Calculated properties

formula & space group & functional & theoretical band gap [eV] & experimental value \\
\hline
NiZnGe2O6 & C2/c & hybrid DFT (HSE06) & 3.75 & - \\
ScSbS3 & P2_1/m & an optimally tuned hybrid with spin-orbit coupling & 1.53 & - \\
Ga2Ca2O2Se3 & P-3m1 & DFT (r2SCAN) & 0.24 & - \\
InTl3S2 & P3m1 & hybrid DFT (HSE06) & 0.00 & - \\
Ba4TiBi4 & P-43n & r2SCAN+rVV10 & 1.09 & - \\
indium monosulfide (InS) & P6_3/mmc & hybrid DFT (HSE06) & 1.60 & InS (orthorhombic, Pnnm): band gap 2.07 eV (4.2 K) \\
silver titanate (Ag2TiO3) & C2/c & evGW0 & 2.90 & - \\
BiGdS3 & Pnma & hybrid DFT (HSE06) & 2.37 & - \\